Cd2As3I in C2/c, biaxially strained by +1.5% in the (001) plane / DFT-PBE / CBM effective mass: 0.26 m0
Ga4AlP2As3 in R3m, -2.25% biaxial strain in the (0001) plane / DFT-PBEsol / unit-cell edge length a: 3.855 Å / cell length c: 48.81 Å / mass density: 4.699 g/cm3 / mean nearest-neighbor separation: 2.372 Å / minimum first-shell distance around Ga: 2.350 Å / longest Ga–neighbour distance in the first coordination sphere: 2.446 Å
ZrSi3O8 in C2/m / DFT-PBE (remark: without LO-TO splitting) / top zone-centre optical mode: 849 cm^-1
Zr4SSe7, 2D sheet, +1.5% in-plane biaxial strain / DFT (r2SCAN) / conduction band minimum below the vacuum level: 5.1 eV
Co in Fm-3m, spins ferromagnetic / DFT (LDA) / magnetization M: 1.5 μB per atom [measured: Co (fcc, Fm-3m): saturation moment per atom = 1.7 μB (approximate value)]
Al4PAs3 in Amm2, [001]–[010] shear strain: +1.8% / MACE-MPA-0 (machine-learned potential) / frequency of the lowest Γ-point optical mode (negative values denote imaginary frequencies): 80.94 cm^-1
Ta2AsP in Imm2, -3% biaxial strain in the (001) plane / DFT-PBE / cell volume per atom: 16 Å³/atom
GeSi3O8 in P3 / DFT-PBEsol / cell volume per atom: 16 Å³/atom